First-principles data

the Wannier-Mott model (on r²SCAN's masses and permittivity) gives Na3Ba3GaAs4 (space group P6_3mc, No. 186) (remark: by the Wannier-Mott model) a calculated binding energy of the exciton associated with the optical gap of 0.03 eV. the Wannier-Mott model (on r²SCAN's masses and permittivity) gives Sc2Zr4O8Se2S (space group P-3m1, No. 164) (remark: by the Wannier-Mott model) a calculated binding energy of the exciton associated with the optical gap of 0.16 eV. the Wannier-Mott model (on r²SCAN's masses and permittivity) predicts that LiBe4In4Al5Si6N20 (space group Pc, No. 7) (remark: by the Wannier-Mott model) has a calculated binding energy of the exciton associated with the optical gap of 0.19 eV. the Wannier-Mott model (on r²SCAN's masses and permittivity) gives AgZnGaSe3 (space group Cm, No. 8) (remark: by the Wannier-Mott model) a calculated binding energy of the exciton associated with the optical gap of 0.02 eV. the Wannier-Mott model (on r²SCAN's masses and permittivity) gives HgBeSe2 (space group I-42d, No. 122) (remark: by the Wannier-Mott model) a calculated binding energy of the exciton associated with the optical gap of 0.02 eV. the Wannier-Mott model (on r²SCAN's masses and permittivity) gives beta-NaFeO2-type lithium indium diselenide (remark: by the Wannier-Mott model) a calculated binding energy of the exciton associated with the optical gap of 0.09 eV. the Wannier-Mott model (on r²SCAN's masses and permittivity) predicts that LiMg2AlTe4 (space group I-42m) (remark: by the Wannier-Mott model) has a calculated binding energy of the exciton associated with the optical gap of 0.11 eV.